First-principles data

Measurements on Cu8GeS6 (Pmn21) find a density of 5.24 g/cm³ (α, experimental density). r2SCAN meta-GGA gives Cu8GeS6 [Pmn21] a calculated density of 5.43 g/cm³, a decomposition energy (negative if stable) of 71 meV per atom and a cohesion energy of 3.76 eV per atom. DFT (PBEsol) gives Sc5Zr3N8 [R-3m] a bulk modulus K of 234 GPa.